{"compound": "W(110)-(2×1) with 0.5 ML of O in threefold hollow sites", "system": "N atom (in C6H18HfN3; bonded to 2 C and Hf, and to W of the surface) of the adsorbed product of the step Hf(NMe2)4 → Hf(NMe2)3* + NMe2*, at a coverage of 0.88/nm²", "method": "r2SCAN+rVV10", "remark": "the product may have lower forms", "shortest N-C bond distance [Å]": 1.47, "distance from N to its farthest bonded C neighbor [Å]": 1.48, "bond length d(N-Hf) [Å]": 2.17, "bond length between adsorbate N and surface W [Å]": 2.41, "z − z(top heavy atom of the adsorbate-free surface) [Å]": 1.4}
{"compound": "O-precovered Ru(0001) (0.25 ML, hcp sites, 2×2)", "system": "N atom (in C4H11NSi; bonded to 2 C and Si, and to Ru of the surface) of reacted SiH3(NEt2) (split into C4H11NSi (on O and Ru) and 2 × H (on Ru)), at a coverage of 0.99/nm²", "method": "r2SCAN+rVV10", "remark": "other products may be lower", "shortest N-C bond distance [Å]": 1.48, "distance from N to its farthest bonded C neighbor [Å]": 1.49, "bond length d(N-Si) [Å]": 1.83, "bond length between adsorbate N and surface Ru [Å]": 2.24, "z − z(top heavy atom of the adsorbate-free surface) [Å]": 1.1}
{"compound": "(111)-oriented TiN with one NH on every N site of the next growth layer", "system": "N atom (in C6H18N3Zr; bonded to 2 C and Zr; accepting an H bond from N; one of 3 alike) of the adsorbed product of the step N-H* + Zr(NMe2)4 → N-Zr(NMe2)3* + HNMe2, at a coverage of 1.08/nm²", "method": "r2SCAN+rVV10", "remark": "an idealized termination; the product may have lower forms", "shortest N-C bond distance [Å]": 1.44, "distance from N to its farthest bonded C neighbor [Å]": 1.45, "bond length d(N-Zr) [Å]": 2.13, "H···A hydrogen-bond length (accepted from N) [Å]": 2.04, "z − z(top heavy atom of the adsorbate-free surface) [Å]": 2.7}
{"compound": "clean (-111)-oriented monoclinic HfO2 surface", "system": "N atom (in C6H18N3Zr; bonded to 2 C and Zr) of the adsorbed product of the step Zr(NMe2)4 → Zr(NMe2)3* + NMe2*, at a coverage of 0.76/nm²", "method": "r2SCAN+rVV10", "remark": "the product may have lower forms", "shortest N-C bond distance [Å]": 1.45, "distance from N to its farthest bonded C neighbor [Å]": 1.46, "bond length d(N-Zr) [Å]": 2.05, "z − z(top heavy atom of the adsorbate-free surface) [Å]": 3.0}
{"compound": "clean β-Si3N4(10-10) surface", "system": "N atom (bonded to 2 C and Hf; one of 2 alike) of intact adsorbed Hf(NMe2)4, at a coverage of 0.76/nm²", "method": "r2SCAN+rVV10", "remark": "at best metastable, as a reacted form is lower; a bond of the surface opens", "shortest N-C bond distance [Å]": 1.44, "distance from N to its farthest bonded C neighbor [Å]": 1.45, "bond length d(N-Hf) [Å]": 1.96, "z − z(top heavy atom of the adsorbate-free surface) [Å]": 3.1}
{"compound": "unfunctionalized (10-10) face of ZnO in the wurtzite structure", "system": "N atom (in C6H18N3Sn; bonded to 2 C and Sn, and to Zn of the surface; one of 2 alike) of the adsorbed product of the step Sn(NMe2)4 → Sn(NMe2)3* + NMe2*, at a coverage of 0.75/nm²", "method": "r2SCAN+rVV10", "remark": "the product may have lower forms", "shortest N-C bond distance [Å]": 1.47, "distance from N to its farthest bonded C neighbor [Å]": 1.48, "bond length d(N-Sn) [Å]": 2.21, "bond length between adsorbate N and surface Zn [Å]": 2.05, "z − z(top heavy atom of the adsorbate-free surface) [Å]": 1.7}
{"compound": "amorphous InGaZnO4 with 6.9 OH per nm²", "system": "N atom (in C4H13N2OSn; bonded to 2 C and Sn, and to Ga of the surface) of the adsorbed product of the step O-Sn(NMe2)3* + H2O → O-Sn(NMe2)2(OH)* + HNMe2 (earlier: Sn(NMe2)4 binds at O-H and loses NMe2 as HNMe2), coverage 0.86 per nm²", "method": "r2SCAN+rVV10", "remark": "one small patch, and a learned potential made the glass; the surface is metastable, as it has a lower form; the product may have lower forms", "shortest N-C bond distance [Å]": 1.47, "distance from N to its farthest bonded C neighbor [Å]": 1.48, "bond length d(N-Sn) [Å]": 2.23, "bond length between adsorbate N and surface Ga [Å]": 1.96, "z − z(top heavy atom of the adsorbate-free surface) [Å]": 0.7}
{"compound": "clean GaAs(110) surface", "system": "N atom (bonded to 2 C and Ta, and to Ga of the surface) of intact adsorbed Ta(NMe2)5, at a coverage of 0.74/nm²", "method": "r2SCAN+rVV10", "shortest N-C bond distance [Å]": 1.47, "distance from N to its farthest bonded C neighbor [Å]": 1.48, "bond length d(N-Ta) [Å]": 2.38, "bond length between adsorbate N and surface Ga [Å]": 2.03, "z − z(top heavy atom of the adsorbate-free surface) [Å]": 1.7}